According to r2SCAN+rVV10, a free-standing (100) film of 4 cation layers cut from antipolar orthorhombic (Pbca) HfO2 (indexed on a 10.0 × 5.2 × 5.0 Å cell, bare) (remark: not checked against measurements; it may have no barrier to the lower form; only metastable) has an effective coordination number in cation layer 1 (counted from the surface, mean of both faces) of 5.4 and an effective coordination number in cation layer 2 (counted from the surface, mean of both faces) of 6.9. At the r2SCAN+rVV10 level, a free-standing ZrO₂ slab (parent phase: tetragonal P42/nmc, orientation: (110), cation layers: 6) (Miller indices referred to a 3.6 × 3.6 × 5.2 Å cell, 2 HCl adsorbed per 26 Å² surface cell on each side) (remark: not checked against measurements; it may have no barrier to the lower form; only metastable) shows an effective coordination number in cation layer 1 (counted from the surface, mean of both faces) of 6.4, an effective coordination number in cation layer 2 (counted from the surface, mean of both faces) of 6.9 and an effective coordination number in cation layer 3 (counted from the surface, mean of both faces) of 6.6. According to r2SCAN+rVV10, an m-Hf₀.₅Zr₀.₅O₂ (1̄11) slab in vacuum (P21/c, 8 cation layers) (layered Hf/Zr ordering, 4 adsorbed H₂O per face, 44 Å² surface cell) (remark: not checked against measurements; some molecules are loosely bound and turn easily; sensitive to the arrangement of H) has an effective coordination number in cation layer 1 (counted from the face with the higher vacuum level) of 6.7, an effective coordination number in cation layer 2 (counted from the face with the higher vacuum level) of 6.8, an effective coordination number in cation layer 3 (counted from the face with the higher vacuum level) of 6.7, an effective coordination number in cation layer 4 (counted from the face with the higher vacuum level) of 6.7, an effective coordination number in cation layer 5 (counted from the face with the higher vacuum level) of 6.7 and an effective coordination number in cation layer 6 (counted from the face with the higher vacuum level) of 6.7.